rev-vdW-DF2 gives the Ta-on-W substitutional defect in suspended monolayer 2H-WS2 subjected to 4% equibiaxial tension (remark: not checked against measurements) a formation energy when neutral (from bcc Ta and bcc W) of -1.02 eV.
r2SCAN+rVV10 gives H_ad–Ni_W complex, free-standing 2H-phase WSe2 single layer (remark: not checked against measurements) a formation energy when neutral (from fcc Ni, H2 gas and bcc W) of 3.22 eV.
HSE predicts that the P-on-S substitutional defect in suspended monolayer 2H-MoS2 subjected to 2% equibiaxial tension (remark: not checked against measurements) has a formation energy when neutral (from black P and α-S) of 1.93 eV.
HSE predicts that Al on Se's site in free-standing monolayer 1T-PtSe2 (remark: depends on the cell's size; a hybrid suits the metal reservoir poorly; a lower bound, as the guest's own compounds aren't counted; not checked against measurements) has a formation energy when neutral (Pt-rich, with Al from fcc Al) of 0.23 eV and a formation energy when neutral (Se-rich, with Al from fcc Al) of 1.01 eV.